First-principles data

bare Pnma-NiSi(010) (shortest cell edge along b), As atom (in AsH; bonded to H, and to Si and 2 Ni of the surface) of reacted AsH3 (split into AsH (on Ni and Si) and 2 × H (on Si)), coverage 0.89 per nm²
functional: RPBE ΔSCF on r²SCAN+rVV10 geometries
remark: its lab check passed, but had no case like this; the thin slab distorts; the surface is metastable, as it has a lower form; its calibration, in a metal, may not carry over; other products may be lower
core-level As 3d5/2 binding energy (from the Fermi level, calibrated to one measured line): 41.00 eV